InScTeSe (space group No. 6), superlattice with a 1 + 1 repeat by DFT (PBEsol) → D_calc 5.696 g/cm^3, ⟨dNN⟩ 2.858 Å, lattice constant a 6.837 Å, unit-cell edge length b 3.961 Å, c-axis lattice parameter 8.197 Å, cell angle beta (conventional cell) 105.8 deg